First-principles data

Compound; Case; Theory; Remark; ¹⁷O NMR quadrupolar coupling parameter C_Q [MHz]
InGaZnO4 (amorphous, low density, 5.24 g/cm³); O atom (bonded to 2 In, 1 Ga and 1 Zn at 1.89 to 2.50 Å), defect-free quenched configuration #8; LAK on r2SCAN geometries; "such values missed their lab check; a learned potential made the glass"; 2.42